| formula | space group | functional | remark | alloy formation enthalpy from the F$\bar{4}$3m parent compounds HfTiNi$_{4}$ and HfTiW$_{4}$ [meV per atom] |
|---|---|---|---|---|
| HfTiNi$_{2}$W$_{2}$ | Imm2 | LDA | doubtful: it includes the strain energy of another functional's geometry | 142.5 |